First-principles data

Within r²SCAN, Cd2Ru2O7 (space group Fd-3m) is found to have a smallest spin wave velocity of 25 km s⁻¹.

Zr2Co2In (space group P4/mbm) was studied in r²SCAN, where its smallest spin wave velocity equals 44 km s⁻¹.

Within r²SCAN, MnN2Si (space group Pna21, orthorhombic) is found to have a smallest spin wave velocity of 19 km s⁻¹.

VRhP (space group Pnma) was studied in r²SCAN (remark: The state that began with all its spins parallel has moments of quite other sizes, and lies 86 meV per spin above this order in r2SCAN, which is far less than in the model. So its spins don't follow the model, and none of these values can be relied on), where its smallest spin wave velocity equals 57 km s⁻¹.

KLiMnO2 (space group C2/m, monoclinic) was studied in r²SCAN, where its smallest spin wave velocity equals 0.87 km s⁻¹.

FFeO (space group I41/a, tetragonal) was studied in r²SCAN, where its smallest spin wave velocity equals 18 km s⁻¹.

Within r²SCAN, BiO4Ru (space group P21/c, monoclinic) is found to have a smallest spin wave velocity of 20 km s⁻¹.

Within r²SCAN, Cu2IrO6Zn (space group P1, triclinic) is found to have a smallest spin wave velocity of 21 km s⁻¹.